Simulation summary

HSE predicts that Ag5BiTe4 (Pmmn) has a calculated band gap E_g of 0.4 eV.